Calculated properties

Crystal, Space group, Method, Result
lead gallium niobium oxide Pb2GaNbO6, Fm-3m, r²SCAN, crystal density 8.902 g/cc; mean NN distance 2.151 angstrom; lattice parameter a 7.948 angstrom; mean Ga-site bond distance (CN = 6) 1.988 angstrom
IrCo2 intermetallic, P-3m1, r2SCAN+rVV10, net spin moment 0.00 μB/atom